According to r²SCAN+rVV10, a sheet of ScInTe3 (Cmc21) (2 layers) has an effective mass of electrons of 0.32 m₀.
At the r2SCAN meta-GGA level, a neutral Cu vacancy (next to 4 Cu, 2 Ge and 6 Zn) in monoclinic Cu$_6$Zn$_5$Ge (P2/m) (24 atoms per supercell) shows an average outward displacement of the defect's nearest neighbors of -0.023 Å and a greatest distance moved by any host atom of 0.127 Å.
At the BEEF-vdW level, monoclinic Rh$_5$Cu(1 1 0) (C2/m) (10.2 Å thick film) shows a density of states within about 0.2 eV of the Fermi energy of 1.746 states/eV per atom.
At the DFT-LDA level, tetragonal Ba$_2$Sr$_2$P$_2$O (I4/mmm) shows a calculated E$_g$^dir of 0.382 eV.